Calculated properties

We ran PBE on HgZnSTe (Pmm2, No. 25) (ε_biax = +0.8% in the (001) plane) (remark: without LO-TO splitting) and found that its highest Γ-point phonon frequency is 221 1/cm.

We ran PBEsol on FeNiSi2 (Pmn21) (-4.5% biaxial strain in the (001) plane, other dimensions held) and found that its energy relative to the unstrained structure is 79.72 meV atom⁻¹ and its mean in-plane normal stress in the tension-positive convention is -26.96 GPa.

We ran HSE03 on alpha-quartz SiO₂ (P3₂21, No. 154) (ε_biax = +0.75% in the (112̄0) plane) and found that its calculated Eg is 7.4 eV. Experimentally, unstrained SiO2 (quartz, P3121) has a band gap of 9.0 eV (approximate).

When CoAg (P6̄m2, No. 187) (uniaxial [112̄0] strain of -3.6%) is calculated with PBE, the calculated Eg is 0.0 eV.

When RbC₈ (P6/mmm, No. 191) is calculated with PBE+D3, the B0 is 93 GPa.

We ran PBEsol on TaNbO5 (Pm) (+1% uniaxial strain along [100]) and found that its average electron effective mass is 0.61 m₀.

When BiCrO₃ (P4mm, No. 99) (P = 6 GPa) is calculated with PBEsol, the net magnetic moment μ is 0.6 Bohr magnetons per atom. As measured, BiCrO3 (C2/c) at ambient pressure has a saturation moment per atom of 0.01 μB (in a saturating field, approximate weak net moment of antiferromagnet, below 120 K).

We ran HSE06@PBE on a sheet of HfZrS2Se2 (+2% biaxial strain in its plane) (remark: doubtful) and found that its IP is 6.5 eV.